According to hybrid DFT (HSE06), Sc4S3O3 (C2) has a calculated smallest direct gap of 3.737 eV and a hole mass (harmonic mean over directions) of 0.657 m_e. According to hybrid DFT (HSE06), AlB2N3 (I-4m2) has a calculated smallest direct gap of 5.013 eV. According to DFT (PBEsol), BaCdW2O8 (I-4m2) has a calculated smallest direct gap of 3.140 eV. According to hybrid DFT (HSE06), BaSnWO6 (P312) (with the lattice vectors of SrSnWO6) has a calculated smallest direct gap of 3.998 eV. At the DD-PBE0 level, Na4H4TeS3 (Cm) shows a calculated smallest direct gap of 2.299 eV. At the hybrid DFT (HSE06) level, Mg2SeTe (R-3m) (-2.4% biaxial strain in the (0001) plane, other dimensions held) shows a calculated smallest direct gap of 2.118 eV. According to evGW0@r2SCAN, Ag2HgGeS3Te (Cm) (under biaxial strain of +3% in the (001) plane, other dimensions fixed) (remark: doubtful) has a calculated smallest direct gap of 0.633 eV. At the evGW0@PBEsol level, K2Mg2PSb (P4mm) shows a calculated smallest direct gap of 2.174 eV.